First-principles data

1. Ac2SiCl2 in P-3m1: HSE06 theoretical smallest direct gap 1.08 eV, theoretical Eg^SOC 0.98 eV
2. NaAlTeS in C2/c: HSE06 theoretical smallest direct gap 3.02 eV, theoretical Eg^SOC 2.87 eV